DFT (r2SCAN) run on NaCaP in P4/nmm, No. 129 finished: modulus of rigidity (G) = 33 GPa, Young's modulus (Y) = 80 GPa
r2SCAN+rVV10 run on IrSbTe in P2₁3, No. 198 finished: net magnetization = 0.0 μB/atom